Simulation summary

CuS2Cl (C2221, no. 20) was studied in LDA, where its average volume per atom equals 20.0 Å³ per atom.